DFT results

Within r²SCAN+rVV10, the polar Pca2₁ phase of Hf0.5Zr0.5O2 with 6.25 cat.% Y and compensating vacancies on 1.56% of O sites ((111) film, in-plane biaxial strain 0%, a single quasi-random Hf15Zr15Y2O63 configuration) is found to have a density ρ of 8.013 g/cm3 and an effective infrared-active mode frequency of 303 cm^-1.